DFT results

Ru (P63/mmc), free-standing 0.7 nm thick (10-10) film, 6 atomic layers, both faces Ru-terminated and cut 0.78 Å above the next layer, with 8.7 H atoms/nm² adsorbed in an ordered layer on the top face, 300 K, current along [1-210], by projection on atomic spheres by r2SCAN (remark: magnetic here, unlike the bulk, perhaps spuriously; functionals differ widely on its moments) -> share of the ballistic conductance (layer 6 from the top) 19.0 %
CoSi (No. 198), freestanding (100) thin film (t = 2.41 nm), 44-atomic-layer slab, Co/Si termination on both sides, each cleaved 0.87 Å above the next Co/Si layer, in-plane current along the more conductive <100> direction at 300 K, from atomic-sphere projections by r2SCAN (remark: magnetic here, unlike the bulk, perhaps spuriously; functionals differ widely on its moments) -> share of the ballistic conductance (layer 31 from the top, Si) 0.2 %, share of the ballistic conductance (layer 32 from the top, Co) 2.8 %, share of the ballistic conductance (layer 33 from the top, Co) 4.7 %, share of the ballistic conductance (layer 34 from the top, Si) 0.3 %, share of the ballistic conductance (layer 35 from the top, Si) 0.3 %, share of the ballistic conductance (layer 36 from the top, Co) 5.7 %
Pt (No. 225), freestanding 1.01-nm-diameter nanowire oriented along the [100] direction, 21 atoms/cell, 300 K, I ∥ wire axis, site-projected within atomic spheres by PBEsol -> share of the ballistic conductance (on the undercoordinated atoms) 85.0 %
CoSi2 (No. 225), freestanding (111) thin film (t = 1.84 nm), 18 atomic planes, both surfaces ending in Si 0.77 Å above the adjacent Co plane as cut, ordered N overlayer adsorbed on the upper surface at 8.2 atoms nm⁻², current in the [10-1] direction at 300 K, from atomic-sphere projections by r2SCAN (remark: the adsorbed layer is unstable against desorbing as molecules) -> share of the ballistic conductance (layer 6 from the top, Si) 1.5 %, share of the ballistic conductance (layer 7 from the top, Si) 1.7 %, share of the ballistic conductance (layer 8 from the top, Co) 12.3 %, share of the ballistic conductance (layer 9 from the top, Si) 1.8 %, share of the ballistic conductance (layer 10 from the top, Si) 1.6 %, share of the ballistic conductance (layer 11 from the top, Co) 13.4 %
NiAl (No. 221), freestanding (110) thin film (t = 1.82 nm), 9 atomic layers thick, top surface covered by an ordered hydrogen overlayer at 8.6 atoms nm⁻², T = 300 K, current ∥ [001], from atomic-sphere projections by r2SCAN -> share of the ballistic conductance (on the adsorbed H) 0.2 %, share of the ballistic conductance (layer 1 from the top, Al/Ni) 7.2 %, share of the ballistic conductance (layer 2 from the top, Al/Ni) 9.4 %, share of the ballistic conductance (layer 3 from the top, Al/Ni) 11.8 %, share of the ballistic conductance (layer 4 from the top, Al/Ni) 10.8 %, share of the ballistic conductance (layer 5 from the top, Al/Ni) 10.8 %
Os (No. 194), freestanding (0001) thin film (t = 1.51 nm), 7 atomic layers thick, [11-20] transport at 300 K, states projected onto atom-centered spheres by r2SCAN -> share of the ballistic conductance (layer 1 from the top) 18.9 %, share of the ballistic conductance (layer 2 from the top) 11.3 %, share of the ballistic conductance (layer 3 from the top) 12.7 %, share of the ballistic conductance (layer 4 from the top) 14.2 %
Al3Sc (Pm-3m), free-standing 1.88 nm thick (110) film, 13 atomic layers, both faces Al-terminated, 300 K, current along [001], by projection on atomic spheres by r2SCAN -> share of the ballistic conductance (layer 7 from the top, Al) 2.8 %
Cu (No. 225), freestanding (111) thin film (t = 1.24 nm), 6 atomic layers thick, top surface covered by an ordered fluorine overlayer at 9 atoms nm⁻², T = 300 K, current ∥ [10-1], from atomic-sphere projections by r2SCAN -> share of the ballistic conductance (layer 6 from the top) 17.0 %
RuSi (No. 221), freestanding (100) thin film (t = 1.02 nm), 7-atomic-layer slab, Si termination on both surfaces, 300 K, current ∥ [010], atomic-sphere projection by r2SCAN (remark: magnetic here, unlike the bulk, perhaps spuriously; functionals differ widely on its moments) -> share of the ballistic conductance (layer 1 from the top, Si) 15.9 %, share of the ballistic conductance (layer 2 from the top, Ru) 22.0 %, share of the ballistic conductance (layer 3 from the top, Si) 3.9 %, share of the ballistic conductance (layer 4 from the top, Ru) 16.5 %
NiSi (No. 62), freestanding (001) thin film (t = 0.84 nm), 12 atomic planes, both surfaces ending in Si 0.59 Å above the adjacent Ni plane as cut, ordered O overlayer adsorbed on the upper surface at 5.9 atoms nm⁻², current in the [010] direction at 300 K, from atomic-sphere projections by r2SCAN -> share of the ballistic conductance (layer 6 from the top, Ni) 13.7 %, share of the ballistic conductance (layer 7 from the top, Ni) 12.7 %, share of the ballistic conductance (layer 8 from the top, Si) 3.6 %, share of the ballistic conductance (layer 9 from the top, Si) 3.2 %, share of the ballistic conductance (layer 10 from the top, Ni) 14.0 %, share of the ballistic conductance (layer 11 from the top, Ni) 16.7 %
MoP (P-6m2), free-standing 1.75 nm thick (0001) film, 11 atomic layers, both faces Mo-terminated, with 5.5 F atoms/nm² adsorbed in an ordered layer on the top face, 300 K, current along [11-20], by projection on atomic spheres by r2SCAN -> share of the ballistic conductance (layer 6 from the top, P) 0.8 %, share of the ballistic conductance (layer 7 from the top, Mo) 11.3 %, share of the ballistic conductance (layer 8 from the top, P) 0.8 %, share of the ballistic conductance (layer 9 from the top, Mo) 15.7 %, share of the ballistic conductance (layer 10 from the top, P) 0.6 %, share of the ballistic conductance (layer 11 from the top, Mo) 16.0 %
RhAl (No. 221), freestanding (111) thin film (t = 3.01 nm), 35-atomic-layer slab, Al termination on both surfaces, 300 K, current ∥ [10-1], atomic-sphere projection by r2SCAN -> share of the ballistic conductance (layer 1 from the top, Al) 1.9 %, share of the ballistic conductance (layer 2 from the top, Rh) 8.1 %, share of the ballistic conductance (layer 3 from the top, Al) 0.9 %, share of the ballistic conductance (layer 4 from the top, Rh) 4.7 %, share of the ballistic conductance (layer 5 from the top, Al) 0.4 %, share of the ballistic conductance (layer 6 from the top, Rh) 4.5 %